{"formula": "Heusler Co2MnSi", "sg": "Fm-3m", "case": "(110) surface", "xc": "r²SCAN", "electron work function [eV]": 4.7}
{"formula": "VTaHf3Si3N", "sg": "P-31m, No. 162", "case": "(10-10)-oriented surface", "xc": "r²SCAN", "electron work function [eV]": 4.7}
{"formula": "MoTaN", "sg": "P4/nmm, No. 129", "case": "(001)-oriented surface", "xc": "r²SCAN", "electron work function [eV]": 2.7}
{"formula": "CrB2", "sg": "R-3m, No. 166", "case": "(11-23)-oriented surface", "xc": "r²SCAN", "electron work function [eV]": 3.8, "measured": "CrB2 (P6/mmm): work function = 3.2 eV (298 K)"}